Simulation summary

- KSb(AsO4)2 [R-3]: DFT (r2SCAN) calculated VBM–CBM gap 3.27 eV
- NaYbSi2O6 [C2/c]: DFT (r2SCAN) formation enthalpy -3.05 eV per atom
- scheelite-type BaMoO4: TASK calculated VBM–CBM gap 4.98 eV; vs experimental value: optical gap = 4.47 eV (scheelite, powder, ball-milled 30 min at 850 rpm, crystallite size 27 nm, UV-Vis absorption)
- RbAgPdF6 [F-43m]: r2SCAN+rVV10 magnetic moment 0.00 μB/atom
- BaFe2S3 [Cmcm]: r2SCAN+rVV10 density ρ 4.35 g/cm^3, crystal binding energy relative to isolated atoms 4.79 eV per atom
- Mn2FeCl7 [P1]: r2SCAN+rVV10 splitting between majority- and minority-spin CBMs 2.20 eV
- Y3Pt2Si [Pnma]: DFT (r2SCAN) density ρ 8.49 g/cm^3, formation energy ΔEcp relative to the most competing phases 32 meV atom⁻¹, crystal binding energy relative to isolated atoms 5.90 eV per atom, total density of states (TDOS) at EF 0.71 per eV per atom
- Rb2AgRhF6 [Fm-3m]: hybrid DFT (HSE06) calculated VBM–CBM gap 3.80 eV
- YAuO2 [P6_3/mmc]: DFT (PBE) density ρ 7.84 g/cm^3, formation energy ΔEcp relative to the most competing phases 39 meV atom⁻¹, crystal binding energy relative to isolated atoms 5.62 eV per atom
- Li4ZnIrO6 [C2/m]: DFT (r2SCAN) formation enthalpy -1.65 eV per atom
- B3O4F [P2_1/c]: DFT (r2SCAN) calculated VBM–CBM gap 6.97 eV
- NaOH [Imm2]: r2SCAN+D3 density ρ 2.34 g/cm^3, formation energy ΔEcp relative to the most competing phases 41 meV atom⁻¹; vs experimental value: NaOH (Cmcm): density = 2.03 g/cm³
- Ti5ON4 [I4/mmm]: DFT (PBE) formation enthalpy -1.85 eV per atom
- VTcF6 [R-3]: hybrid DFT (HSE06) bandgap calculated with the HSE06 hybrid functional 1.38 eV
- TiGaGe [Cmcm]: DFT (r2SCAN) formation enthalpy -0.45 eV per atom
- hexagonal Y(OH)3: DFT (r2SCAN) density ρ 3.85 g/cm^3, formation energy ΔEcp relative to the most competing phases -19 meV atom⁻¹, crystal binding energy relative to isolated atoms 4.91 eV per atom; vs experimental value: density = 3.9 g/cm³
- CsTlY2Te4 [P2/m]: r2SCAN+rVV10 formation enthalpy -1.42 eV per atom
- Ba2BiTaO6 [I4/m]: DFT (r2SCAN) formation enthalpy -2.77 eV per atom
- GdPt8 [R-3m]: DFT (PBE) shear modulus of elasticity 51 GPa, Young's modulus of elasticity 139 GPa
- CsHgAlF6 [Imma]: hybrid DFT (HSE06) calculated minimum direct band gap 4.58 eV
- SnTe2S6 [P-31m]: DFT (PBE) magnetic moment 0.00 μB/atom
- CuNiO2 [P2_1/m]: DFT (r2SCAN) maximum local moment m_max 1.56 μB, magnetization 0.00 T
- phase II of Ag3Co(CN)6: DFT (PBEsol) density ρ 3.44 g/cm^3
- Ba2Pt4Si [I-4m2]: DFT (r2SCAN) average volume per atom 24.9 Å^3/atom
- UNI [P4/nmm]: r2SCAN+rVV10 density ρ 8.75 g/cm^3, formation energy ΔEcp relative to the most competing phases -147 meV atom⁻¹, crystal binding energy relative to isolated atoms 5.72 eV per atom, total density of states (TDOS) at EF 0.48 per eV per atom
- SnGeS2 [Pmc2_1]: hybrid DFT (HSE06) calculated VBM–CBM gap 1.30 eV
- Al4SiO2N4 [R3m]: DFT (r2SCAN) formation enthalpy -1.93 eV per atom
- NbMoF8 [Cmmm]: r2SCAN+U average volume per atom 12.8 Å^3/atom
- NaFe2OF5 [Pmc2_1]: r2SCAN+U maximum local moment m_max 3.91 μB, magnetization 0.00 T, energy of the lowest non-ferromagnetic order relative to the ferromagnetic state -188.9 meV per magnetic atom
- NaPtAs [P6_3/m]: DFT (r2SCAN) density ρ 7.53 g/cm^3, crystal binding energy relative to isolated atoms 3.76 eV per atom, total density of states (TDOS) at EF 0.33 per eV per atom
- Li2CaSc2O5 [Cm]: hybrid DFT (HSE06) calculated VBM–CBM gap 5.71 eV
- La2MnTiO6 [Fm-3m]: r2SCAN+U formation enthalpy -3.26 eV per atom